DFT results

- La8AsP3Te4 (R-3m): r²SCAN+rVV10 band centre from the Fermi level (filled shells, As 4p) -2.54 eV, electrons per atom (filled shells, P 3p) 3.8, band centre from the Fermi level (filled shells, P 3p) -2.62 eV, electrons per atom (filled shells, Te 5s) 1.6, band centre from the Fermi level (filled shells, Te 5s) -11.81 eV, electrons per atom (filled shells, Te 5p) 4.4
- Na3LiMn2O6 (C2/m): r²SCAN+U hole mass (at 3° from a) 3.2 m_e, hole mass (along b) 3.5 m_e, hole mass (at 3° from the normal to the ab plane) 20 m_e
- Cu2MgCr4S8 (R-3m): r2SCAN other spins edge below the valence band top 0.07 eV, other spins edge above the conduction band bottom 0.28 eV
- Ba3MgTiWO9 (P63mc): r2SCAN mean Bader basin volume (Ba) 22.0 Å³, mean Bader basin volume (Mg) 4.7 Å³, mean Bader basin volume (Ti) 6.9 Å³, mean Bader basin volume (W) 8.4 Å³, mean Bader basin volume (O) 13.4 Å³